Calculated properties

According to r2SCAN+rVV10, a surface Cu atom (bonded to 9 Cu, and to N of the adsorbate; 0.1 Å above the adsorbate-free surface's top heavy atom; one of 3 alike) beside reacted FNO (split into F (on Cu) and NO (on Cu)) on uncovered (111) face of copper (coverage 1.14 × 10¹⁴ cm⁻²) (remark: other products may be lower) has a min. Cu-Cu bond distance of 2.48 Å, a longest Cu-Cu bond distance of 2.63 Å and a Cu(surface)-N(adsorbate) bond distance of 1.96 Å.